r2SCAN run on ZrAl₈C₇ (zirconium aluminum carbide) [#166] finished: shear modulus of elasticity = 132 GPa, E-modulus = 317 GPa, Poisson's ratio σ = 0.20, ρ = 3.48 g/cm3, bulk modulus = 179 GPa, universal elastic anisotropy (A_U) = 0.13
r2SCAN run on Ba-In-Ga compound Ba₂In₅Ga₃ [#115] finished: shear modulus of elasticity = 22.0 GPa, E-modulus = 56.6 GPa, Poisson's ratio σ = 0.29, ρ = 6.47 g/cm3, bulk modulus = 44.3 GPa, universal elastic anisotropy (A_U) = 0.25
r2SCAN run on Sc-Ag-In compound Sc₂AgIn [#225] finished: shear modulus of elasticity = 39.9 GPa, E-modulus = 103 GPa, Poisson's ratio σ = 0.29, ρ = 6.10 g/cm3, bulk modulus = 81.5 GPa, universal elastic anisotropy (A_U) = 0.93
r2SCAN run on YAgS2 [Pnma] finished: shear modulus of elasticity = 25.4 GPa, E-modulus = 66.9 GPa, Poisson's ratio σ = 0.32, ρ = 4.75 g/cm3, bulk modulus = 60.5 GPa, universal elastic anisotropy (A_U) = 0.17
r2SCAN run on ScHf₃Zr₂N₆ (scandium hafnium zirconium nitride) [#12] finished: shear modulus of elasticity = 168 GPa, E-modulus = 415 GPa, Poisson's ratio σ = 0.23, ρ = 10 g/cm3, bulk modulus = 261 GPa, universal elastic anisotropy (A_U) = 0.22
r2SCAN run on Ca-Ni-Ga compound CaNiGa₄ [#63] finished: shear modulus of elasticity = 47.0 GPa, E-modulus = 117 GPa, Poisson's ratio σ = 0.25, ρ = 6.10 g/cm3, bulk modulus = 76.5 GPa, universal elastic anisotropy (A_U) = 0.29
r2SCAN run on Ti₃CuO (titanium copper oxide) [#63] finished: shear modulus of elasticity = 93.7 GPa, E-modulus = 238 GPa, Poisson's ratio σ = 0.27, ρ = 5.71 g/cm3, bulk modulus = 172 GPa, universal elastic anisotropy (A_U) = 0.12
r2SCAN run on Heusler TmAu₂In finished: shear modulus of elasticity = 24.6 GPa, E-modulus = 68.5 GPa, Poisson's ratio σ = 0.39, ρ = 13.8 g/cm3, bulk modulus = 108 GPa, universal elastic anisotropy (A_U) = 2.2